Computed values

formula	case	theory	WBI(Zr–O_leaving)	intrinsic atomic orbital partial charge on the central zirconium atom [e]	net atomic charge of the leaving O from IAO population analysis [e]
intermediate 1 in the scission of the Zr-O bond of ZrO₂ (cluster model Zr(OH)₃-OZr(OH)₃) by H₃PO₄ in an aqueous medium	3 further explicit waters, etchant at 1 mol/L, a path on which the metal first binds the new group; at this point: with the bond whole and a new group other than water on the metal	ωB97M-V/SMD//B3LYP-D4	0.86	1.70	-0.81